First-principles data

r2SCAN meta-GGA predicts that P on Hf's site in monoclinic HfO2 (P21/c) (net spin 0 μB at charge +1 and 1 μB at charge 0, in a metastable form at charge +1) (remark: one charge is never the lowest (negative U); such energies were too low in their lab check) has a vertical excitation energy from the defect level to the CBM, initial charge state 0 of 4.53 eV.